Computed values

r²SCAN+rVV10 run on Sn₂AcTlCl₈ in P-1, no. 2 finished: average Bader volume of Tl = 29.9 Å^3, average Bader volume of Ac = 24.4 Å^3, average Bader volume of Sn = 22.9 Å^3, average Bader volume of Cl = 28.4 Å^3
r2SCAN run on SnRuCoTi in F-43m, no. 216 finished: average Bader volume of Ti = 9.7 Å^3, average Bader volume of Co = 13.6 Å^3, average Bader volume of Ru = 19.2 Å^3, average Bader volume of Sn = 16.7 Å^3
r²SCAN+U run on CaNi2Fe(PO4)3 in Imma finished: average Bader volume of Ca = 13.6 Å^3, average Bader volume of Ni = 8.8 Å^3, average Bader volume of Fe = 7.4 Å^3, average Bader volume of P = 2.8 Å^3, average Bader volume of O = 14.1 Å^3
r²SCAN+rVV10 run on URb₂O₂Se₂ in C2/m, no. 12 finished: average Bader volume of Rb = 27.2 Å^3, average Bader volume of U = 17.3 Å^3, average Bader volume of O = 16.9 Å^3, average Bader volume of Se = 39.4 Å^3
r2SCAN run on ZnPtHf₂ in P4/mmm, no. 123 finished: average Bader volume of Hf = 14.7 Å^3, average Bader volume of Pt = 24.0 Å^3, average Bader volume of Zn = 18.3 Å^3
r2SCAN run on Ag₂LaCa in Fm-3m, no. 225 finished: average Bader volume of Ca = 15.2 Å^3, average Bader volume of La = 25.0 Å^3, average Bader volume of Ag = 32.6 Å^3
r2SCAN run on Si₂CN₄ in Aea2, no. 41 finished: average Bader volume of Si = 3.1 Å^3, average Bader volume of C = 6.6 Å^3, average Bader volume of N = 18.9 Å^3
r²SCAN+rVV10 run on C₇H₈N₂S in P2₁/c, no. 14 finished: average Bader volume of C = 10.3 Å^3, average Bader volume of H = 5.3 Å^3, average Bader volume of N = 14.9 Å^3, average Bader volume of S = 32.1 Å^3
r2SCAN run on Au₂IrSc₈ in C2/m, no. 12 finished: average Bader volume of Sc = 13.6 Å^3, average Bader volume of Ir = 43.9 Å^3, average Bader volume of Au = 39.9 Å^3
r2SCAN run on ScHfRh2 in P4/mmm finished: average Bader volume of Sc = 10.4 Å^3, average Bader volume of Hf = 12.9 Å^3, average Bader volume of Rh = 22.3 Å^3
r2SCAN run on ZnRh₅Ca₂Si₂ in P4/mbm, no. 127 finished: average Bader volume of Ca = 11.9 Å^3, average Bader volume of Rh = 20.0 Å^3, average Bader volume of Zn = 13.2 Å^3, average Bader volume of Si = 10.2 Å^3
r2SCAN run on La5ScMg2 in I4/mmm finished: average Bader volume of La = 34.2 Å^3, average Bader volume of Sc = 32.2 Å^3, average Bader volume of Mg = 29.5 Å^3
r2SCAN run on TaY₄N₅ in I4, no. 79 finished: average Bader volume of Y = 13.0 Å^3, average Bader volume of Ta = 11.8 Å^3, average Bader volume of N = 14.6 Å^3
r²SCAN+rVV10 run on Ca2RhIn in Cm finished: average Bader volume of Ca = 17.4 Å^3, average Bader volume of Rh = 36.4 Å^3, average Bader volume of In = 34.0 Å^3
r²SCAN+rVV10 run on BS in P-3m1, no. 164 finished: average Bader volume of B = 5.1 Å^3, average Bader volume of S = 22.7 Å^3
r²SCAN+rVV10 run on C₃H₇O₅P in P2₁/c, no. 14 finished: average Bader volume of C = 7.8 Å^3, average Bader volume of H = 3.9 Å^3, average Bader volume of P = 3.5 Å^3, average Bader volume of O = 17.4 Å^3
r2SCAN run on Ir₄Zr₃Sc in Pmmm, no. 47 finished: average Bader volume of Sc = 9.8 Å^3, average Bader volume of Zr = 12.5 Å^3, average Bader volume of Ir = 23.1 Å^3
r²SCAN+rVV10 run on Ag₄I₂BrCl in I-42m, no. 121 finished: average Bader volume of Ag = 22.7 Å^3, average Bader volume of I = 37.6 Å^3, average Bader volume of Br = 31.5 Å^3, average Bader volume of Cl = 26.9 Å^3
r2SCAN run on PdIr₂Fe₃ in P4/mmm, no. 123 finished: average Bader volume of Fe = 9.9 Å^3, average Bader volume of Ir = 17.3 Å^3, average Bader volume of Pd = 16.6 Å^3
r2SCAN run on NbFe4Ni15 in P4/mmm finished: average Bader volume of Nb = 11.9 Å^3, average Bader volume of Fe = 10.2 Å^3, average Bader volume of Ni = 11.3 Å^3
r2SCAN run on Ag₄Mg₂YLa in R-3m, no. 166 finished: average Bader volume of La = 23.6 Å^3, average Bader volume of Y = 16.3 Å^3, average Bader volume of Mg = 8.3 Å^3, average Bader volume of Ag = 31.0 Å^3
r2SCAN run on RhNbTa₆ in Amm2, no. 38 finished: average Bader volume of Ta = 17.2 Å^3, average Bader volume of Nb = 16.1 Å^3, average Bader volume of Rh = 19.8 Å^3
r²SCAN+U run on Cr₁₀BaO₁₅ in Cmce, no. 64 finished: average Bader volume of Ba = 22.8 Å^3, average Bader volume of Cr = 7.9 Å^3, average Bader volume of O = 11.6 Å^3
r²SCAN+rVV10 run on CsCl₄ in P2₁/c, no. 14 finished: average Bader volume of Cs = 35.8 Å^3, average Bader volume of Cl = 29.5 Å^3